Simulation summary

According to DD-RSH-CAM, a neutral missing Mg atom (site 3 of 3) in orthorhombic Mg2ZnO3 in Cmmm (simulation box of 48 atoms) has a computed gap between filled and empty levels of 0.000 eV and a largest spin moment on one atom of 0.496 μB.
At the DFT-HSE06 level, substitutional Se on the As site (site 1 of 3) in triclinic In6NP2As3 in P1 (1/12 substitution) shows a computed gap between filled and empty levels of 0.000 eV.
According to HSE12s, substitutional Hf on the Y site in triclinic Y2CoS2Te2O14 in P-1 (1/4 substitution) has a computed gap between filled and empty levels of 2.215 eV, a net spin moment of the cell of 5 μB and a largest spin moment on one atom of 2.736 μB.
According to DD-RSH-CAM, substitutional N on the O site in monoclinic SrHOBr in C2/m (1/8 substitution) has a computed gap between filled and empty levels of 5.289 eV, a net spin moment of the cell of 1 μB and a largest spin moment on one atom of 0.292 μB.
According to DFT-HSE06, a neutral missing Al atom (site 5 of 8) in monoclinic Al8PAs5Sb2 in Cm (simulation box of 32 atoms) has a computed gap between filled and empty levels of 0.000 eV.
According to DFT-PBEsol, substitutional Cu on the Cd site (site 2 of 2) in monoclinic Ba2Cd2As3 in C2/m (1/12 substitution) has a computed gap between filled and empty levels of 0.000 eV.
At the DFT-PBEsol level, Sn substituting for Al in Ga2AlSb3 in P31m (1 in 6) shows a computed gap between filled and empty levels of 0.000 eV.
According to DFT-HSE06, substitutional Bi on the Cd site in rhombohedral CdCrF6 in R-3 (1/4 substitution) has a computed gap between filled and empty levels of 0.000 eV, a net spin moment of the cell of 9 μB and a largest spin moment on one atom of 2.276 μB.
At the DFT (LDA) level, trigonal Mo4S2SeTe5 in P3m1 shows a computed gap between filled and empty levels of 0.000 eV.
At the DFT-HSE06 level, a neutral Al vacancy (site 1 of 3) in In4GaAl3P8 in Pm (32-atom cell) shows a computed gap between filled and empty levels of 0.000 eV.
According to AM05, In3Al3P4Sb2 in P1 has a computed gap between filled and empty levels of 0.103 eV.
According to DFT (LDA), a neutral missing P atom (site 5 of 7) in monoclinic Ga7AlP7As in Cm (simulation box of 32 atoms) has a computed gap between filled and empty levels of 0.000 eV.